Computed values

DFT-HSE06 gives Ti6IrBi (Pm-3) (+1% biaxial strain in the (001) plane) (remark: without LO-TO splitting) a highest zone-center phonon of 343 cm⁻¹.
DFT-r2SCAN gives In4AlGaAs4Sb2 (P1) (remark: without LO-TO splitting) a highest zone-center phonon of 336 cm⁻¹.
HSEsol predicts that HfCuGeSi (P4/nmm) (remark: without LO-TO splitting) has a highest zone-center phonon of 357 cm⁻¹.
optB88-vdW predicts that HfPtS2Se2 (C2/m, #12) (remark: without LO-TO splitting) has a highest zone-center phonon of 323 cm⁻¹.
PET-MAD-S 1.6 (machine-learned potential) gives GeSi5C5Sn (P3m1, #156) (at 10 GPa) (remark: without LO-TO splitting) a highest zone-center phonon of 958 cm⁻¹.
DFT-r2SCAN predicts that PdAl2 (Fm-3m, #225) ((001) in-plane biaxial strain of +1.2%) (remark: without LO-TO splitting) has a highest zone-center phonon of 291 cm⁻¹.
vdW-DF-cx gives Ti3Sn (Pm-3m, #221) (+0.5% uniaxial deformation along [111]) (remark: without LO-TO splitting) a highest zone-center phonon of 247 cm⁻¹.
MACE-MPA-0 (machine-learned potential) gives Ga2BiSbO8 (Immm) (on the lattice of Al2BiSbO8) (remark: without LO-TO splitting) a highest zone-center phonon of 762 cm⁻¹.
optB86b-vdW predicts that NaCl-type CdSe (biaxially strained by +2% in the (001) plane, cell otherwise fixed) (remark: without LO-TO splitting) has a highest zone-center phonon of 101 cm⁻¹. Measurements on unstrained CdSe (P63mc) find a zone-centre TO phonon of 173.8 cm⁻¹ (single crystal, A1 or E1 not distinguished, Raman scattering).
PET-OMAD-S (machine-learned potential) predicts that MoRhCu4 (F-43m, #216) (remark: without LO-TO splitting) has a highest zone-center phonon of 416 cm⁻¹.
DFT-r2SCAN predicts that BaTiF6 (Fm-3m, #225) (remark: without LO-TO splitting) has a highest zone-center phonon of 631 cm⁻¹.
rev-vdW-DF2 gives PN2Cl5 (P1, #1) (remark: without LO-TO splitting) a highest zone-center phonon of 2329 cm⁻¹.